Computed values

* SiO2 (silicon(IV) oxide) in P3_121, no. 152, α-quartz phase, (0001) biaxial tension with equal in-plane strains, zero out-of-plane normal stress: RPBE mean in-plane true stress σ∥ (biaxial ε = 0.8%) 0.65 GPa, mean in-plane true stress σ∥ (biaxial ε = 2%) 1.92 GPa, mean in-plane true stress σ∥ (biaxial ε = 2.5%) 2.65 GPa, mean in-plane true stress σ∥ (biaxial ε = 3%) 3.38 GPa, mean in-plane true stress σ∥ (biaxial ε = 4%) 4.84 GPa, mean in-plane true stress σ∥ (biaxial ε = 6%) 7.70 GPa
* the gas-phase dissociation SnH(OH)2 → Sn(OH)2 + H: PBE0-D3(BJ)//ωB97X-D3(BJ) (remark: not checked against measurements) dissociation energy at 0 K 0.92 eV
* gas-phase reaction Hf(NHtBu)4 → Hf(NHtBu)3 + NHtBu: a collision-limit estimate on PBE0-D3(BJ) (remark: not checked against measurements) log10 of the upper limit to the high-pressure-limit rate constant (s⁻¹) at 200 °C -23.6, log10 of the upper limit to the high-pressure-limit rate constant (s⁻¹) at 300 °C -15.8, log10 of the upper limit to the high-pressure-limit rate constant (s⁻¹) at 400 °C -10.4
* aqueous cleavage of the Si-As bond of Si(OH)3-AsH2 (a cluster model of arsenic-doped silicon) by OH⁻, 3 additional explicit water molecules, 1 M etchant, associative mechanism: r2SCAN-D4/SMD//B3LYP-D4 (remark: this method missed its lab check; in ωB97M-V/SMD it lies below a neighboring minimum, so is no barrier from that side) Gibbs free energy of TS2 (Si–As bond cleavage) relative to the separated reactants at 25 °C 1.5 kJ mol⁻¹
* Si(100)-(2×1) with two Cl atoms per dimer, one at each end, Hf atom (in Br3Hf; bonded to 3 Br, and to Cl of the surface) of reacted HfBr4 (split into Br3ClHf (with Cl from the slab, with no bond to the surface) and Br (on Si)), surface coverage 0.85 nm⁻²: r2SCAN ΔSCF on r2SCAN+rVV10 geometries (remark: its lab check passed, but had no case like this; its calibration, in a metal, may not carry over; other products may be lower; less sure for a transition metal in a compound) Hf 4f7/2 core-electron binding energy (CEBE) from the adsorbate-free substrate's vacuum level on a scale anchored to one measured line 22.91 eV
* anti-CdI2-type Ti2O in P-3m1: optB88-vdW//rev-vdW-DF2 (remark: not checked against measurements) harmonic-phonon reaction enthalpy for formation from solid Ti and O2 gas (298 K, 1 bar) -1.974 eV per atom
* amorphous InGaZnO4 of low density (5.53 g/cm³), O atom (neighbours In at 2.03 Å (which has 5 O), In at 2.09 Å (6 O), In at 2.16 Å (4 O); 3.35 Å from the defect) at an O vacancy (charge 0; the missing O was bonded to 3 In and 1 Ga; nearest metals In at 1.7 Å, Ga at 1.8 Å, In at 2.4 Å, In at 2.6 Å and Zn at 3.3 Å): HSE06 on r2SCAN geometries (remark: such values missed their lab check; a learned potential made the glass; the sign means little, as η is near 1) electric quadrupole coupling constant C_Q of the O-17 nucleus -5.28 MHz, EFG tensor asymmetry 1
* gas-phase ion-pair formation e⁻ + SnMe3(OiPr) → SnMe3⁻ + OiPr⁺ (rearranged) + e⁻: ωB97M-V//ωB97X-D3(BJ) (remark: not checked against measurements) thermochemical onset at 0 K 7.57 eV
* rutile-structured TiO2, (101) layer biaxially strained by -2%, P21/c space group: DFT (PBEsol) (remark: not checked against measurements) E(strained) − E(stress-free) 29.5 meV per formula unit, mean in-plane stress σ∥ (tension positive) -7.9 GPa
* amorphous In2O3, In atom (bonded to 5 O; 3.22 Å from the defect) at interstitial H (charge -1; as a hydroxyl; nearest metals In at 2.6 Å, In at 2.6 Å, In at 2.8 Å, In at 2.9 Å and In at 3.0 Å): r2SCAN meta-GGA (remark: not checked against measurements; a learned potential made the glass; it may ionize in a larger cell; metals trap two of the electrons, and in HSE06 such forms are almost never as stable as charge +1; includes a lasting rearrangement of the glass; without the cell's charged background, about 0.2 eV higher per unit of positive charge; with the core hole its sign may differ) In 1s XPS binding energy shift (initial-state approximation) referenced to the mean of all In sites in the defect-free film 0.01 eV, In 1s binding energy shift without final-state effects, relative to the same atom in the absence of the defect 0.11 eV
* CH3CHCO adsorbate on Co(0001): r2SCAN+rVV10//rev-vdW-DF2 (remark: the same calculation in rev-vdW-DF2 missed its lab check on binding energies) ΔG_ads (harmonic approximation, 200 °C, 10 Pa) -0.31 eV, ΔG_ads (harmonic approximation, 300 °C, 10 Pa) -0.03 eV, ΔG_ads (harmonic approximation, 400 °C, 10 Pa) 0.24 eV
* atomic C adsorbed on Mo(110): optB88-vdW//rev-vdW-DF2 (remark: the same calculation in rev-vdW-DF2 missed its lab check) E_form using CH4 gas and H2 gas as references 0.92 eV
* gas-phase dissociative electron attachment e⁻ + RhCp(CO)(SMe2) → Rh(CO)(SMe2) + Cp⁻: ωB97M-V//ωB97X-D3(BJ) (remark: not checked against measurements) thermochemical onset at 0 K 1.46 eV
* clean C54-TiSi2(001) surface, reaction HfCpCl3 → HfCl3* + C5H5* (HfCpCl3 = trichloro(cyclopentadienyl)hafnium), surface cell area 1.57 nm²: rev-vdW-DF2//r2SCAN+rVV10 (remark: r2SCAN+rVV10 missed its lab check on barriers; a higher saddle may lie on the way; other bonds change too; the slab has a lower form) ETS relative to the separated reactants -2.39 eV
* Au in Fm-3m, free-standing 3.1 nm thick (111) film, 13 atomic layers, 300 K, current along [10-1]: PBEsol + non-self-consistent spin-orbit coupling on rescaled r2SCAN geometries (remark: not checked against measurements) conductance per unit width in the ballistic limit 36.3 G₀/nm, ballistic conductance per unit cross-sectional area 0.917 ×10¹⁵ S/m², ratio of ballistic conductance per cross-sectional area to that of the bulk 1.00, (σ/τ)/(σ/τ)_bulk at equal constant τ 0.944
* LaNi2Si in R-3m, averaged over orientations, single crystal with fully diffuse surfaces: r2SCAN + a Boltzmann size-effect model (remark: not checked against measurements; its bulk resistivity comes from a calculation that missed its lab check) thin-film resistivity at 295 K and 5 nm thickness 39.6 uOhm cm, thin-film resistivity at 295 K and 10 nm thickness 31.5 uOhm cm, thin-film resistivity at 295 K and 20 nm thickness 27.3 uOhm cm, thin-film resistivity at 295 K and 50 nm thickness 24.8 uOhm cm
* InSb (indium monoantimonide) in F-43m, no. 216, bismuth replacing antimony at the intrinsic stacking fault on the (111) plane, charge state 0: r2SCAN (VASP) relaxation volume at a bulk-like site far from the fault plane 5.4 Å3
* β-Si3N4(0001) surface with OH and NH densities of 6.0 and 6.0 nm⁻², respectively, reaction O-H* + Ru(tmm)(CO)3 → O-Ru(CO)3(tmm·H)* (Ru(tmm)(CO)3 = tricarbonyl(trimethylenemethane)ruthenium), in-plane cell area 1.50 nm², pressure of the gas 10 Pa: transition-state theory on optB88-vdW//r2SCAN+rVV10 (remark: r2SCAN+rVV10 missed its lab check on sticking probabilities; a lower path may exist; the slab has a lower form) Arrhenius parameter Ea for the rate constant from the adsorbed state at 250 °C 1.27 eV, decadic logarithm of the rate coefficient in s⁻¹ for reaction out of the adsorbed state at 250 °C 0.3, base-10 logarithm of the reverse rate coefficient in s⁻¹ at 250 °C 1.2, log₁₀ of the forward reaction rate per surface site (s⁻¹) at 250 °C, back reaction ignored -7.1
* bare Cu(111), MoO2Cl2 adsorbed on a full inhibitor layer of ethanol (bound by EtOH → C2H5O* + ½ H2; 4.7 per nm²), 1.48 nm² cell, gas at 10 Pa: transition-state theory on r2SCAN+rVV10 (remark: not checked against measurements; the inhibitors move aside, over an unknown barrier; with estimated vibrations) common logarithm of the fraction of sites occupied by the intact molecule at equilibrium at 400 °C, disregarding reactions 0.0
* slab model of the orthorhombic Pca21 HfO2 (100) surface (free-standing, 6 cation layers), polar axis c, 1×2 cell, bare, doped with 2 Al for Hf and 1 O vacancy per 51 Å² cell, dopants in the middle layers: one-shot HSE06 on r2SCAN+rVV10 orbitals and geometries (remark: not checked against measurements; the doped film is only metastable; the k-mesh can miss a band edge) higher of the two faces' vacuum levels minus the valence band edge energy 8.45 eV, depth of the valence band maximum below the lower of the two surface vacuum levels 8.11 eV, higher-vacuum-level-side electron affinity 3.11 eV, EA (lower-vacuum-level face) 2.78 eV, computed VBM–CBM gap (counting any surface states) 5.34 eV
* AlMe2Cl adsorbed on Ge(100)-(2×1), with one H on each dimer atom, coverage 0.78 per nm², intact: HSE06-D3//r2SCAN+rVV10 (remark: not checked against measurements) adsorption energy relative to half a free dimethylaluminum chloride molecule, [AlMe2Cl]2 -0.11 eV
* the aqueous cleavage of the Ge-H bond of GeH(GeH3)2-H (a cluster model of germanium) by F⁻, no further explicit waters, etchant at 1 mol/L, direct path with no adduct: r2SCAN-D4/SMD//B3LYP-D4 (remark: this method missed its lab check; rough, as its top isn't a saddle; with so few waters the separated reactants lie too high, so the etchant seems too reactive; ωB97M-V's barriers for Ge and SiGe are far above those from measured etch rates) ΔG‡ at 25 °C (maximum rise in G from the reactants or any prior minimum) 110.8 kJ mol⁻¹, log10 of the pseudo-first-order Eyring rate constant per bond in s⁻¹ at 25 °C and 1 mol/L etchant -6.6
* Ti(CH3)* → Ti* + CH3* step on aluminum-terminated Al3Ti(110): optB88-vdW//rev-vdW-DF2 (remark: this method puts whole depositions too far uphill) energy of reaction with all species adsorbed separately 0.55 eV
* dissociative electron capture by gaseous WF6 to give WF5 + F⁻: ωB97M-V//ωB97X-D3(BJ) (remark: not checked against measurements) thermochemical onset at 0 K 1.58 eV
* N2H4 adsorbed at the bare (-111) face of monoclinic ZrO2, molecularly adsorbed at 0.75 per nm²: ωB97M-V//r2SCAN+rVV10 adsorption energy E_ads (negative = exothermic) -1.96 eV
* H_i defect in amorphous In-Ga-Zn oxide, cation ratio In:Ga:Zn = 4:1:1, charge -1, hydroxyl configuration, O coordinated to Ga at 1.99 Å and In at 2.23 Å, second-nearest O to H at 1.68 Å: r2SCAN meta-GGA (remark: a learned potential made the glass; this method's wavenumbers just missed their lab check) harmonic O-H stretching frequency 3148 cm⁻¹, R_O-H 0.992 angstrom, net atomic charge of H from Bader analysis 0.61 e
* polar orthorhombic ZrO2 (space group Pca2_1) with 12.5% of the cations replaced by Al and 12.5% by Nb, cell and ions relaxed to zero stress, single Zr24Al4Nb4O64 SQS cell: r2SCAN+rVV10 (remark: not checked against measurements) mean high-frequency relative permittivity 4.99
* gaseous TiEtCl, name: chloro(ethyl)titanium: binary-encounter-Bethe (BEB) theory on Hartree-Fock orbitals with an ωB97M-V threshold (remark: not checked against measurements; its ionization threshold is unsure; Hartree-Fock's electronic state may differ from DFT's) peak electron-impact total ionization cross section (TICS) 12.7 Å², electron ionization (EI) cross-section peak energy 72 eV
* O-site Cl dopant in amorphous InGaZnO (In/Ga/Zn = 2/1/1), averaged over sites, EF = CBM, ½Cl2 and ½O2 references: DD-PBE0 (remark: a learned potential made the glass; not checked against measurements) E_f (q = +1) 2.35 eV
* a-In-Zn-O (cation ratio In:Zn = 1:1), O atom (neighbours Zn at 1.97 Å (which has 3 O), In at 2.12 Å (5 O), In at 2.23 Å (5 O), In at 2.27 Å (6 O); 2.7 Å from the defect) at an O vacancy (charge +2; the missing O was bonded to 2 In and 2 Zn; nearest metals Zn at 2.3 Å, In at 2.5 Å, In at 2.7 Å, Zn at 3.1 Å and Zn at 3.2 Å): LAK with a full core hole on r2SCAN geometries (remark: such values missed their lab check; a learned potential made the glass) defect-induced shift of the same atom's O K-edge onset -0.19 eV, ΔE_centroid (O K-edge XAS, relative to the same atom without the defect) 0.00 eV
* cubic yttrium sesquioxide in Ia-3, no. 206, Nb_{Y} defect, site 8a, first shell 6 × O at 2.28 Å on average, μi = μi(elemental): rev-vdW-DF2 with HSE06 band edges (remark: not checked against measurements) formation energy for EF in the middle of the band gap 2.09 eV, defect charge state q (EF at midgap) 2 e
* gas-phase dissociative electron attachment e⁻ + Ir(OMe)2 → Ir(OMe) + OCH3⁻: CCSD(T)//ωB97X-D3(BJ) (remark: not checked against measurements; a ground state's spin is unsure) thermochemical onset at 0 K 2.19 eV